[DFT (r2SCAN)] La₂Pt₆AlSi in Pmmn: permittivity at 633 nm (ε1) = -1.6, permittivity at 633 nm (ε2) = 19
[DFT (r2SCAN)] Ti2IrPt in Cmmm: colour CIELAB (L*) = 78, colour CIELAB (a*) = 2, colour CIELAB (b*) = 0.00, colour CIELAB (C*) = 2
[r2SCAN+rVV10] Ba6P3Br2Cl in P-3m1: field gradient Vzz (Br) = -1.56 ×10²¹ V/m², field gradient's asymmetry (Br) = 0.00, quadrupole coupling size (Br) = 11.7 MHz, highest NQR line (Br) = 5.83 MHz, field gradient Vzz (Cl) = -1.48 ×10²¹ V/m², field gradient's asymmetry (Cl) = 0.00
[DFT (r2SCAN)] RhAgSn₄ in I4/mcm: shear modulus = 33.7 GPa, Young's modulus = 89.2 GPa, Poisson ratio = 0.32, density = 8.74 g/cm³, hydrostatic bulk modulus = 83.4 GPa, universal anisotropy index = 0.86
[r2SCAN+U] V3(PO4)4 in P21/c: mean Bader charge (V) = 2.33 e, mean Bader charge (P) = 3.91 e, mean Bader charge (O) = -1.41 e
[DFT (r2SCAN)] V4MoFe3 in Pmmm: states at the Fermi level per eV per atom of its element (V 3d) = 0.84, states at the Fermi level per eV per atom of its element (Mo 4d) = 0.23, states at the Fermi level per eV per atom of its element (Fe 3d) = 0.44
[r2SCAN+rVV10] KCaDyCl₆ in P3̄1c: distance to the next valence band = 0.00 eV
[DFT (r2SCAN)] Ba₄RhAg₂ in C2/m: shear modulus = 9.3 GPa, Young's modulus = 24.3 GPa, Poisson ratio = 0.30, density = 5.31 g/cm³, hydrostatic bulk modulus = 18.4 GPa, universal anisotropy index = 1.1
[r2SCAN+U] Rb₂FeP₂O₆ in C2/m: electron density of states mass = 16 m_e, effective density of conduction states at 300 K = 1.6e+21 per cm³, distance to the next conduction band of its spin = 0.00 eV, hole mass = 12 m_e, hole density of states mass = 16 m_e, effective density of valence states at 300 K = 1.6e+21 per cm³
[DFT (r2SCAN)] La₂NHTe in I4̄m2: nearest neighbours (La–H) = 2.40 Å, nearest neighbours (La–N) = 2.40 Å, nearest neighbours (La–Te) = 3.53 Å
[DFT (r2SCAN)] Y₂Pd₃CuSn₄ in P4̄m2: states at Fermi level with spin-orbit coupling = 0.42 per eV per atom
[DFT (r2SCAN)] Rb₂Ga₂As₂O₇ in P3̄m1: nearest neighbours (Ga–O) = 1.76 Å, nearest neighbours (As–O) = 1.79 Å, nearest neighbours (Rb–O) = 2.98 Å